DFT results

r²SCAN+rVV10//rev-vdW-DF2 gives the reaction Rh(hfac)(CO)2* → Rh(CF3C(O)CC(CF3)O)(CO)2* + H* on Rh(211) precovered with 5.6 NH per nm² (1.78 nm² cell, hfac: hexafluoroacetylacetonate) (remark: the same calculation in rev-vdW-DF2 missed its lab check on clean surfaces' barriers; the slab's lower magnetic state isn't used; it binds differently on the clean surface) an energy of the transition state less that on the clean surface, both relative to the gas of 1.31 eV.